TiTa2Nb3N6 in P3m1 / GGA-PBEsol / density of electronic states g(E) within roughly 0.4 eV on either side of the Fermi level 0.301 states/eV per atom